{"compound": "Al2O3 (aluminium oxide)", "space_group": "Cmc2_1", "method": "a calculation of effective masses (r2SCAN on HSE06's structure, without spin-orbit coupling)", "average effective mass of holes [m_e]": 4.77, "m*_DOS,e [m_e]": 0.46, "lightest principal electron mass [m_e]": 0.43, "heaviest principal electron mass [m_e]": 0.50, "splitting between the lowest and next conduction bands at the conduction band minimum [eV]": 4.52, "hole DOS mass [m_e]": 10.67}